amorphous SiO2 with 1.4 free OH per nm², etch step (*O)SiF3 + H2O(g) → *OH + SiF3(OH)(g) (H2O breaking the last Si-O back bond; once the site has reacted with 2 HF), at the Si that starts bonded to F at 1.56, F at 1.57, F at 1.58 and O at 1.59 Å, whose 1.59 Å bond breaks, 1.45 nm² cell by HSE06-D3(BJ)//r²SCAN+rVV10 with a ωB97M-V cluster correction (remark: not checked against measurements; one patch of a glass that a learned potential made; one site of one small amorphous model; the surface is metastable, as it has a lower form) → E<sub>ads</sub> = E(surface + reactant) − E(surface) − E(reactant) -0.57 eV, reaction energy from separated reactants to separated products 0.34 eV, adsorbed product complex energy with respect to the isolated reactants -0.45 eV, energy required to desorb the volatile reaction product 0.79 eV